Simulation summary

formation of TiCpCl2* and AlH₂Cl* from TiCpCl3* and AlH₂* on the Al-terminated γ-TiAl(110) slab by harmonic transition-state theory on rev-vdW-DF2 (remark: this method missed its lab check on barriers) → log10 of the forward rate constant in site⁻¹ s⁻¹ at 200 °C and unit coverages 9.4, log10 of the forward rate constant in site⁻¹ s⁻¹ at 300 °C and unit coverages 9.9, log10 of the forward rate constant in site⁻¹ s⁻¹ at 400 °C and unit coverages 10.3
cubic cadmium telluride (F4̄3m), substitutional Sc solute on the Cd site at a coherent (111) twin boundary, ortho-twin, in the +1 charge state by HSE06 on r2SCAN geometries (remark: not checked against measurements) → dopant segregation energy at the site closest to the fault plane, taken from the side of the polar fault with the lower dopant energy, negative values meaning segregation is favored -0.010 eV